Computed values

crystal, case, theory, remark, result
amorphous In2O3, "reaction In-O + HCl → In-Cl + H-O of one molecule with one In-O bond, at one 2.27 Å bond picked as typical, with the attacked In bonded to 5 O, and the leaving O to 4 In at angles of 89°, 92° and 115° to the bond", rev-vdW-DF2 on r2SCAN+rVV10 geometries, the same calculation in r2SCAN+rVV10 missed its lab check on reaction energies; a learned potential made the glass; other bonds change too; the search is unsure in glasses with a metal; the molecule falls apart with no barrier, "reaction energy (from the free gas and the empty glass, negative if favourable) 1.46 eV"
amorphous In-Ga-Zn-O (In:Ga:Zn = 1:4:1), "In atom (bonded to 5 O; 3.80 Å from the defect) at interstitial H (charge -1; as H on metal; nearest metals Ga at 1.6 Å, Ga at 2.1 Å, In at 3.1 Å, Ga at 3.3 Å and Ga at 3.4 Å)", r²SCAN, "not checked against measurements; a learned potential made the glass; usually not the lowest form at this charge; includes a lasting rearrangement of the glass; without the cell's charged background, about 0.2 eV higher per unit of positive charge; with the core hole its sign may differ", initial-state In 1s binding-energy shift (relative to its element's mean in the defect-free film) 0.40 eV; initial-state In 1s binding-energy shift (relative to the same atom without the defect) 0.02 eV
ferroelectric orthorhombic HfO₂, "point defect C(O), on the O site with 4 Hf neighbours at a mean 2.18 Å, net spin 0 μB at charge +2 and 1 μB at charge +1, in a metastable form at charge +2", DD-r2SCAN, -, transition level above valence band (+2/+1) 2.97 eV; transition level below conduction band (+2/+1) 3.90 eV
AlClF(a) → AlF(a) + Cl(a) on the Al-terminated (10-11) face of Ni₂Al₃, -, RPBE//rev-vdW-DF2, -, activation barrier from the adsorbed reactant 0.30 eV
Si(110) with a monolayer of H (one on each outermost Si atom), "etch step (*Si)(*SiH)2SiH + H2O2(g) → (*Si)(*SiH)SiH(OH) + *SiH(OH) (H2O2 breaking the Si-Si chain bond), 1.25 nm² cell", r2SCAN+rVV10, -, length of the new Si-O bond in the product (shorter of two) 1.65 Å; length of the new Si-O bond in the product (longer of two) 1.67 Å
vapor-phase H₂S addition to MoO₂Br₂ producing MoO(OH)(SH)Br₂, -, transition-state theory with Eckart tunneling on ωB97M-V//ωB97X-D3(BJ), not checked against measurements; may be far slower at low pressure, "log10 of the reaction probability per collision (100 °C, high-pressure limit) -17.2; log10 of the reaction probability per collision (200 °C, high-pressure limit) -14.7; log10 of the reaction probability per collision (300 °C, high-pressure limit) -12.9; log10 of the reaction probability per collision (400 °C, high-pressure limit) -11.7"
pristine (111) facet of Ni, "ordered monolayer of the amine C10H6F17N (R-NH2 → RNH2*, R = 1H,1H,2H,2H-perfluorodecyl), 2.4 molecules per nm², 1 per cell", rev-vdW-DF2, not checked against measurements; uncertain by about 0.2 μB, change in the ferromagnetic slab's spin moment on coating -0.2 μB per molecule
orthorhombic Hf₀.₅Zr₀.₅O₂ sandwiched between two TiN(111) electrodes, Ti atom (bonded to 3 N at 2.04 to 2.10 Å and 2 O at 2.12 to 2.19 Å; 3.8 Å from the defect's centre; in the electrode's outer plane that the polarization points towards) at Cl on O's site (1.6 Å into the orthorhombic Hf0.5Zr0.5O2 from the electrode's outer plane that the polarization points towards) in a stack, r²SCAN, one small model of the interface; includes a wider rearrangement of the stack; atoms move off their sites; the stack's own moments are left out, Bader charge of Ti (ground state) 1.59 e
the first transition state in the aqueous cleavage of the Ge-O bond of GeH(GeH3)2-OH (a cluster model of germanium) by OH⁻, "3 further explicit waters, etchant at 1 mol/L, associative path; at this point: Ge-O forms and H transfer", B3LYP-D4/C-PCM, -, Ge-O distance (bond to the leaving group) 1.874 Å; magnitude of the imaginary frequency 633 cm-1; Ge-O distance (forming bond) 2.757 Å; angle between the forming bond and the bond to the leaving group 171 degrees
H absorbed interstitially just under the (100) surface of Rh, "1.7 H atoms/nm², most stable site 2.15 to 4.3 Å deep", RPBE on rescaled rev-vdW-DF2 geometries, -, "absorption energy (H taken from gaseous ½ H2, negative if exothermic) 0.36 eV"
amorphous In-Ga-Zn-O (In:Ga:Zn = 4:1:1), "Zn atom (bonded to 4 O at 1.89 to 2.06 Å), defect-free, quenched sample 7", r²SCAN, such values missed their lab check; a learned potential made the glass, quadrupole coupling C_Q of ⁶⁷Zn 23.7 MHz; field-gradient asymmetry η 0.23
A-type La₂O₃, "N(O)–Y(La) complex, charge 0, spin 1/2, on the O site with 6 La at a mean 2.73 Å, about Cs symmetry, nucleus: N with 1 Y at 2.69 Å, 5 La at 2.71 to 2.87 Å and 2 O at 3.05 Å, part of the defect and with the most spin", DD-PBE0 on HSE06 geometries, -, isotropic ¹⁴N hyperfine coupling a 12.9 MHz; axial ¹⁴N hyperfine coupling b (A∥ = a + 2b) 35.7 MHz; quadrupole coupling eQVzz/h of ¹⁴N 6.16 MHz; net spin on the atom (in its Voronoi cell) 0.893 electrons
low-density amorphous InGaZnO₄ (5.53 g/cm³), "O atom (bonded to 1 In and 2 Ga; 3.87 Å from the defect) at an O vacancy holding one H (charge -1; as H on metal; the missing O was bonded to 3 In and 1 Zn; nearest metals Zn at 2.1 Å, In at 2.3 Å, In at 2.5 Å, In at 2.5 Å and In at 2.8 Å)", LAK on r2SCAN geometries, "such values missed their lab check; a learned potential made the glass; it may ionize in a larger cell; metals trap two of the electrons, and in HSE06 such forms are almost never as stable as charge +1", quadrupole coupling C_Q of ¹⁷O 5.06 MHz
single interstitial Li atom in a-HfSiO₄, "charge +1, mean over cells", HSE06 on r2SCAN geometries, not checked against measurements; a learned potential made the glass, barrier to migrate 10 Å from its lowest site 0.99 eV
α-quartz SiO₂(10-10) surface with 7.6 vicinal Si-OH groups per nm², "etch step (*O)3SiF + HF(g) → (*O)2SiF2 + *OH (HF breaking the Si-O back bond, with a neighbouring group of the surface as the proton's relay), 1.31 nm² cell", RPBE//r2SCAN+rVV10, not checked against measurements, adsorption energy before reaction (negative if bound) -0.29 eV; reaction energy (from the separated reactants to the product) -0.10 eV
4H-SiC, "Mg(Si)–Cᵢ complex, on the quasi-cubic site of Si, net spin 0 μB at charge 0 and 1 μB at charge -1", r2SCAN + one-dimensional multiphonon theory with HSE06 coupling, "other routes probably dominate; such values missed their lab check badly, and real capture can be far faster", direct multiphonon capture cross-section at 300 K (hole capture at charge -1) 3.6e-19 cm²